Simulation summary

formula & space group & system & theory & remark & result \\
\hline
NaAg3ZrSeS3 & R3m & - & GAM & - & formation energy from the elements -0.6 eV atom⁻¹ \\
perovskite OsNaO3 & - & - & MACE-MPA-0 (machine-learned potential) & - & lowest optical phonon frequency at Γ (imaginary shown as negative) 79.69 cm^-1 \\
trigonal Zn2CdSe3(10-10) surface & P31m & 6.1 Å film & PET-OMAD-S (machine-learned potential) & - & γ_surf 0.3 J/m^2 \\
TaTiRu4Rh2Al4 & I4mm & - & PBEsol & - & cell volume per atom 14 Å³/atom \\
BaBr2 & P31m & - & HSE06 & - & calculated widest band gap in the vicinity of the Fermi level 4.990 eV; calculated electronic gap between occupied and empty levels 4.990 eV \\
rhombohedral AlGa2Pd4Ca(10-10) surface & R-3m & 5.0 Å film & r²SCAN & - & calculated electronic band gap 0.0 eV \\
V2Ti2O7 & P-1 & (010) surface, 10.0 Å film & HSE06 & - & avg. NN distance rNN 1.848 angstrom; z_max − z_min of the slab's atomic positions 9.347 angstrom; minimum interatomic distance 1.749 angstrom \\
InSiTeS2 & - & sheet & r²SCAN & doubtful: the cell and its end members may not have kept one structure & ΔE_mix vs. isostructural 2D InSiTe3 and 2D InSiS3 11.94 meV per atom \\